Task: estimate the r²SCAN+rVV10 result for Mg/Ta co-substituted HfO2 (monoclinic, P21/c) with cation fractions of 3.12% and 6.25%, respectively (relaxed lattice parameters and positions (zero stress), one Hf29Ta2MgO64 SQS, no configurational averaging).
Answer: angle between the a and c axes of the monoclinic cell (β) 99.2 ° and unit-cell volume per cation site 34.02 Å³

Task: estimate the r²SCAN+rVV10 result for yttrium and hydrogen co-doped monoclinic HfO2 (P21/c) with cation-site and anion-site dopant fractions of 3.12% and 1.56% respectively (relaxed lattice parameters and positions (zero stress), one Hf31YO63H SQS, no configurational averaging).
Answer: angle between the a and c axes of the monoclinic cell (β) 99.3 ° and unit-cell volume per cation site 34.41 Å³